{"compound": "bare Mo(110) vs. a-Ta₂O₅ (4.7 OH/nm²)", "system": "initial uptake of tricarbonyl(cycloheptatriene)molybdenum with no inhibitor, precursor at 10 Pa", "method": "transition-state theory on r2SCAN+rVV10 (no better than guessing on published processes)", "remark": "this method missed its lab check on sticking probabilities; first steps on ideal surfaces, not a film's selectivity; one patch of a glass that a learned potential made; the limits are for a further step that takes 1 s or no time; the slab has a lower form; this approach missed its lab check on selectivity; uptake on Mo(110) may be too high", "lower limit of log_10[R_uptake(Mo(110))/R_uptake(Ta₂O₅)] at 150 °C": 0.0, "lower limit of log_10[R_uptake(Mo(110))/R_uptake(Ta₂O₅)] at 250 °C": 4.9, "lower limit of log_10[R_uptake(Mo(110))/R_uptake(Ta₂O₅)] at 350 °C": 5.0, "log10(uptake rate on Mo(110) / uptake rate on Ta₂O₅) at 150 °C, upper limit": 8.6, "log10(uptake rate on Mo(110) / uptake rate on Ta₂O₅) at 250 °C, upper limit": 8.9, "log10(uptake rate on Mo(110) / uptake rate on Ta₂O₅) at 350 °C, upper limit": 8.6}